{"formula": "SiHCl₃* dissociation into SiCl₃* and H* on Si-terminated Mo₃Si(110) with 11.8 preadsorbed N atoms per nm²", "case": "1.35 nm² cell", "xc": "harmonic transition-state theory on optB88-vdW//rev-vdW-DF2", "remark": "the same calculation in rev-vdW-DF2 missed its lab check on clean surfaces' barriers; the surface itself rearranges; the layer rearranges into a lower form than its reference; the layer rearranges into a higher form than its reference, and a lower one may exist; the layer has a lower arrangement that the search missed; counts from the reactant's rearranged layer; may include a further rebuilding of the surface", "base-10 logarithm of the per-site reverse rate constant in s⁻¹ at 300 °C and unit coverages": -5.1}
{"formula": "W(110) (clean)", "case": "band of the skeletal bend at N bonded to two C and two W (mixed with the antisymmetric W-N stretch of N bonded to two C and two W; the 2nd highest in wavenumber of 3 such; one mode per cell) at the reacting site after the step SiMe3(NMe2) → SiMe3* + NMe2*, 1.1 nm² cell", "xc": "r²SCAN+rVV10", "remark": "not checked against measurements; the product may have lower forms", "I_IR per cell (E ⊥ surface) [km/mol]": 0.0}
{"formula": "tetragonal Al₃Ru₂", "sg": "#139", "case": "free-standing 0.44 nm diameter [110] nanowire, 5 atoms per repeat, as Al3Ru2, 300 K, current along the wire", "xc": "PBEsol on rescaled r²SCAN geometries", "remark": "not checked against measurements; functionals differ widely on its moments; its moments gain little, and may vanish with more k-points", "conductance in the ballistic limit [G₀]": 1.97, "G_ballistic/A [×10¹⁵ S/m²]": 0.986, "ballistic conductance per unit area relative to bulk": 1.90, "(σ/τ)/(σ/τ)_bulk at equal constant τ": 1.02}
{"formula": "4H-SiC", "sg": "#186", "case": "Irᵢ defect, 4H polytype, charge +1, atom: C with 2 Si at 1.77 to 1.85 Å and 1 Ir at 1.83 Å, 1.8 Å from the defect", "xc": "DFT (r2SCAN)", "ground-state Bader charge of C [e]": -1.54, "defect-induced change in the Bader charge on carbon [e]": 1.19}
{"formula": "cubic ZnTe", "case": "Pb_Zn defect", "xc": "hybrid DFT (HSE06)", "zero-phonon line energy E_ZPL for capture of an electron by the defect with charge +1 [eV]": 1.67, "lattice relaxation energy for electron capture by the +1 charge state [eV]": 0.25, "mean phonon energy E_ph for capture of an electron by the +1 charge state [meV]": 17, "classical barrier for electron capture by multiphonon emission at a center of charge +1 [eV]": 1.98, "luminescence band maximum for radiative capture of an electron by the defect with charge +1 [eV]": 1.42, "emission linewidth at room temperature for electron capture by the +1 charge state [eV]": 0.27}
{"formula": "the reaction CH3CH2OH* → CH3CHOH* + H* on Ir(111) precovered with 1.9 hfac per nm²", "case": "1.61 nm² cell, hfac: hexafluoroacetylacetonate", "xc": "r²SCAN+rVV10//rev-vdW-DF2", "remark": "the same calculation in rev-vdW-DF2 missed its lab check on clean surfaces' barriers; the barrier may be too high, as the path starts above the reactants' lowest state; any barrier to entering the layer is left out", "TS energy vs. gas-phase reactant [eV]": -0.36}
{"formula": "Hf₀.₅Zr₀.₅O₂ in the tetragonal P42/nmc structure with Se substituted on 6.25% of the anion sites", "case": "stress-free, one quasi-random Hf16Zr16O60Se4 cell", "xc": "DFT (r2SCAN)", "remark": "not checked against measurements; the tetragonal cell is distorted, and is tetragonal only on average", "shortest pseudocubic lattice parameter [Å]": 5.167, "second-longest pseudocubic lattice parameter [Å]": 5.199, "longest pseudocubic axis [Å]": 5.412}
{"formula": "beta-Ga₂O₃", "case": "(Vac_Ga + Mg_Ga) complex, on the Ga site with 4 O neighbours at a mean 1.84 Å and the Ga site with 6 O neighbours at a mean 2.00 Å, net spin 2 μB at charge -2 and 1 μB at charge -3, in a metastable form at charge -2", "xc": "HISS", "remark": "the pair isn't bound at some charges; an unsure charge correction; the host also self-traps holes; its two charges lie on unlike sites; such values missed their lab check", "luminescence band width at 0 K for capture of a hole by the defect with charge -3 [eV]": 0.53}
{"formula": "amorphous oxide with a metal composition of In:Ga:Zn = 3:1:1", "case": "O atom (bonded to 2 In, 1 Ga and 1 Zn; to 1 In, 1 Ga and 1 Zn without the defect; 2.96 Å from the defect) at an O vacancy holding two H (charge +2; as one H on metal and a hydroxyl; the missing O was bonded to 4 In; nearest metals In at 2.1 Å, In at 2.5 Å, In at 2.6 Å, In at 3.1 Å and In at 3.7 Å)", "xc": "DFT (r2SCAN)", "remark": "not checked against measurements; a learned potential made the glass; without the cell's charged background, about 0.2 eV higher per unit of positive charge; with the core hole its sign may differ", "O 1s binding energy shift without final-state effects, relative to the O average in the defect-free film [eV]": 0.64, "initial-state O 1s core-level binding energy shift relative to the same atom in the defect-free structure [eV]": 0.91}
{"formula": "O₃ adsorbed on CH₂CHCH₂-precovered Rh(211) with 2.8 CH₂CHCH₂ per nm²", "case": "1.07 nm² cell", "xc": "rev-vdW-DF2", "remark": "an adsorbed state may be short-lived; it may split as it lands", "Bader charge on the adsorbate (net) [e]": -0.89, "adsorption-induced work function change [eV]": 0.28, "highest harmonic wavenumber of the adsorbate [cm^-1]": 769}
{"formula": "hydroxylated monoclinic ZrO2(-111), with 4.5 bridging OH per nm²", "case": "surface Zr atom (bonded to 6 O, and to O of the adsorbate; 1.6 Å below the adsorbate-free surface's top heavy atom) beside intact adsorbed CO2, coverage 0.75 per nm²", "xc": "HSE06 ΔSCF on r²SCAN+rVV10 geometries", "remark": "its lab check passed, but had no case like this; its calibration, in a metal, may not carry over; a bond of the surface opens; less sure for a transition metal in a compound", "binding energy E_b of the zirconium 3d5/2 level with respect to the vacuum level of the surface without adsorbates (calibrated to one measured line) [eV]": 186.21}
{"formula": "single Mg adatom on the Hf(0001) surface", "xc": "RPBE", "remark": "the same calculation in r2SCAN+rVV10 missed its lab check on barriers; the slab's magnetism may be an artefact", "activation energy for adatom hopping along the easiest direction [eV]": 0.094}
{"formula": "single quintuple layer of Al₂Se₂Te in the α-In₂Se₃ type with Se-Al-Se-Al-Te atomic sheets from the bottom", "case": "the polar form is the one with its fourfold metal below, in the reversed form with its fourfold metal above, on the polar form's lattice", "xc": "r²SCAN+rVV10", "remark": "not checked against measurements", "E − E_polar [meV per 5-atom cell]": 84.40, "vacuum-to-vacuum electrostatic potential step (top minus bottom) [V]": 1.933}
{"formula": "excess sulfur atom in a-WSi₂", "case": "in one cell, at the highest saddle of the easiest endless path, with nearby atoms Si 2.17, W 2.36, W 2.37, Si 2.45, W 2.78 Å away, without zero-point energy", "xc": "DFT (r2SCAN)", "remark": "not checked against measurements; a most stable site has a host atom moved to another place, and a lower one may have been missed; for H in metallic glasses such barriers are mostly above the measured ones; a learned potential made the glass", "diffusion activation energy E_D [eV]": 3.08}
{"formula": "HfN", "sg": "Fm-3m", "case": "Ge on Hf's site", "xc": "RPBE on r²SCAN geometries", "remark": "not checked against measurements", "dissolution energy of Ge with elemental bulk Ge and Hf as reference states [eV]": 4.76}
{"formula": "amorphous In-Ga oxide (In:Ga = 1:2)", "case": "O atom (of a hydroxyl; neighbours Ga at 1.91 Å (which has 4 O), In at 2.29 Å (6 O), In at 2.33 Å (6 O); H at 0.991 Å; 0.99 Å from the defect) at interstitial H (charge +1; as a hydroxyl; nearest metals Ga at 2.4 Å, Ga at 2.5 Å, In at 2.5 Å, Ga at 2.6 Å and In at 2.8 Å)", "xc": "LAK with a full core hole on r²SCAN geometries", "remark": "such values missed their lab check; a learned potential made the glass", "O K-edge onset energy relative to that of the same atom in the defect-free cell [eV]": 2.27, "ΔE_centroid (O K-edge XAS, relative to the same atom without the defect) [eV]": 0.97}
{"formula": "zeta-Nb₂O₅", "case": "Co_Nb defect", "xc": "r²SCAN with HSE06 band edges", "remark": "a charge may not be stable; such peaks were too low in GaN; this method missed its lab check on levels", "luminescence band maximum for radiative capture of an electron by the defect with charge -1 [eV]": 1.42}
{"formula": "amorphous oxide with a metal composition of In:Ga:Zn = 10:1:1", "case": "O atom (neighbours Zn at 1.94 Å (which has 5 O), In at 2.17 Å (6 O), In at 2.18 Å (6 O), In at 2.38 Å (6 O)), defect-free, quenched sample 5, 1 eV broadening, energy scale calibrated to ZnO's measured peak", "xc": "r²SCAN with half a core hole", "remark": "such values missed their lab check; a learned potential made the glass", "O K-edge XANES onset energy at σ = 0.25 Mb [eV]": 531.50, "normalized first moment of the O K-edge XAS spectrum over 528–548 eV [eV]": 538.26, "position of the 1st of 3 absorption peaks at the O K edge [eV]": 533.3, "photon energy of O K-edge absorption peak 2 of 3 [eV]": 535.5, "O K-edge XANES peak position (peak 3 of 3) [eV]": 538.5}
{"formula": "C", "sg": "Fd-3m", "case": "Be on C's site next to Ge on C's site, in its lowest form at each charge", "xc": "DFT (r2SCAN)", "(0/-) level relative to the valence band maximum [eV]": 3.07, "pressure derivative of the (0/-1) level position above the valence-band maximum [meV/GPa]": 13, "pressure coefficient of E_C − ε(0/-1) [meV/GPa]": -8}
{"formula": "gaseous MoClI", "case": "name: chloroiodomolybdenum", "xc": "G0W0@ωB97X-D3(BJ)//ωB97X-D3(BJ)", "remark": "not checked against measurements", "E_B of occupied level 13 (numbered from the HOMO, degenerate levels grouped) [eV]": 13.2, "E_B of occupied level 14 (numbered from the HOMO, degenerate levels grouped) [eV]": 20.7, "E_B of occupied level 15 (numbered from the HOMO, degenerate levels grouped) [eV]": 24.4}
{"formula": "cubic HfC", "sg": "#225", "case": "vacancy-mediated migration of silicon, on C's site, paired with a vacancy of C", "xc": "DFT (r2SCAN)", "remark": "not checked against measurements; activation energies built on it missed their lab check", "3D migration barrier [eV]": 3.15, "energy of the highest solute–vacancy exchange transition state above the lowest-energy solute–vacancy pair [eV]": 3.00}
{"formula": "amorphous InGaZnO4", "case": "In atom (bonded to 5 O; to 6 O without the defect; 2.55 Å from the defect) at an O vacancy with one H 2.4 Å away (charge -1; as H on metal; the missing O was bonded to 3 In and 1 Ga; the metals nearest to the vacant site are Ga at 1.4 Å, In at 1.9 Å, In at 2.1 Å, In at 2.5 Å and Ga at 3.4 Å)", "xc": "DFT (r2SCAN)", "remark": "not checked against measurements; a learned potential made the glass; it may ionize in a larger cell; metals trap two of the electrons, and in HSE06 such forms are almost never as stable as charge +1; without the cell's charged background, about 0.2 eV higher per unit of positive charge; with the core hole its sign may differ", "In 1s binding energy shift without final-state effects, relative to the In average in the defect-free film [eV]": 0.48, "initial-state In 1s core-level binding energy shift relative to the same atom in the defect-free structure [eV]": 0.07}
{"formula": "rhombohedral TiZrPb₂O₆", "sg": "#160", "case": "As_O defect, on the 9b site with 1 Zr + 1 Ti + 1 Pb neighbours at a mean 2.19 Å", "xc": "hybrid DFT (HSE06)", "remark": "not checked against measurements", "highest stable charge q [e]": 7}
{"formula": "clean α-Al₂O₃(11̄02) surface", "case": "C atom (bonded to H and 2 C) of intact adsorbed acetylacetone (enol), coverage 0.82 per nm²", "xc": "r²SCAN ΔSCF on r²SCAN+rVV10 geometries", "remark": "not checked against measurements; at best metastable, as a reacted form is lower", "C 1s core-level shift with respect to the C bound to H and 2 C atoms in gaseous Hacac [eV]": 0.72, "initial-state part of the C 1s shift (relative to C bonded to H and 2 C in gaseous Hacac) [eV]": 1.72, "final-state (screening) part of the C 1s shift (relative to C bonded to H and 2 C in gaseous Hacac) [eV]": -1.00}
{"formula": "amorphous oxide of In and Ga in the atomic ratio 1:1", "case": "O atom (bonded to 1 In and 2 Ga at 1.86 to 2.05 Å), defect-free, quenched sample 5", "xc": "LAK on r²SCAN geometries", "remark": "such values missed their lab check; a learned potential made the glass", "oxygen-17 quadrupolar coupling C_Q [MHz]": 3.84}
{"formula": "Re on Zr's site in amorphous Ru50Zr50", "case": "mean over sites", "xc": "PBEsol on r²SCAN geometries", "remark": "the same calculation in r2SCAN missed its lab check; a learned potential made the glass; only 1 site gave a value; sites were chosen for an easy hop of the host's atom", "difference in vacancy-mediated diffusion activation energy from Zr self-diffusion, taken as barrier difference less vacancy binding energy [eV]": 0.53}
{"formula": "Al_4 cluster on the clean GaN(101̄0) surface", "case": "lowest form found, unreacted with the surface", "xc": "DFT-PBEsol", "remark": "the same calculation in r2SCAN+rVV10 missed its lab check; the intact adatom is only metastable", "energy released per atom when isolated adatoms aggregate into the cluster (positive if exothermic) [eV]": 0.68, "E_detach (one atom to an isolated adatom) [eV]": 1.17}
{"formula": "hexagonal La2O3", "sg": "P-3m1", "case": "N on O's site next to Si on La's site, charge -1, spin 1/2, on the O site with 4 La at a mean 2.39 Å, about C1 symmetry, nucleus: La with 7 O at 2.32 to 2.74 Å, 6.71 Å from the atom with the most spin", "xc": "hybrid DFT (HSE06)", "remark": "this charge is never the stable one; the cell is far too small for this state; the isotropic part lacks core polarization", "lanthanum-139 principal hyperfine constant closest to zero [MHz]": 22.6, "¹³⁹La A-tensor principal component (intermediate in magnitude) [MHz]": 23.6, "largest-magnitude principal value of the HFC tensor A(¹³⁹La) [MHz]": 24.0}
{"formula": "diamond cubic Si", "sg": "Fd-3m", "case": "Te on Si's site next to Zn on Si's site, charge +1, spin 1/2, about Cs symmetry, nucleus: Si with 4 Si at 2.35 to 2.36 Å, 3.78 Å from the atom with the most spin, mean of 2 alike", "xc": "r²SCAN on HSE06 geometries", "remark": "probably depends on the cell's size; the isotropic part lacks core polarization", "Fermi-contact hyperfine coupling a for silicon-29 [MHz]": -4.51, "anisotropic ²⁹Si hyperfine constant b (A∥ = a + 2b) [MHz]": -2.12}
{"formula": "amorphous oxide with a metal composition of In:Ga:Zn = 3:1:2", "case": "Zn atom (with a share of the trapped electrons; neighbours O at 1.92, 2.08 and 2.21 Å; nearest metal Ga at 2.47 Å; 2.64 Å from the defect) at interstitial H (charge -1; as a hydroxyl; nearest metals Ga at 2.3 Å, Zn at 2.6 Å, In at 2.7 Å, Ga at 2.8 Å and In at 2.8 Å)", "xc": "DFT (r2SCAN)", "remark": "a learned potential made the glass; it may ionize in a larger cell; metals trap two of the electrons, and in HSE06 such forms are almost never as stable as charge +1", "increase in s-electron count within the atomic sphere relative to the same atom without the defect": 0.07}
{"formula": "Zn at the coincidence interface of Cu(111) with Ta-terminated rock-salt TaN(111)", "case": "one solute atom per 0.72 nm², matched at 13:9 surface cells, rotated by 13.9°, TaN strained by -2.3% and -2.3%", "xc": "DFT (r2SCAN)", "remark": "this method missed its lab check; an idealized interface, with no sites tried inside the TaN; the partner has distorted; the conductor would break within itself first", "change in Griffith work of interfacial separation per solute atom (Rice-Wang, negative if embrittling), solute on the copper fracture surface [eV]": -0.18, "ΔW_sep (solute on the Cu fracture surface) [J/m²]": -0.04}
{"formula": "AlH3(N(CH3)3) adsorbed on Al-terminated θ-CuAl2(001) precovered with 0.5 iPr-amd per nm²", "case": "1.83 nm² cell, iPr-amd: N,N'-diisopropylacetamidinate", "xc": "r²SCAN+rVV10//rev-vdW-DF2", "remark": "the same calculation in rev-vdW-DF2 missed its lab check on clean surfaces", "ΔE_ads (negative for stable adsorption) [eV]": -1.86}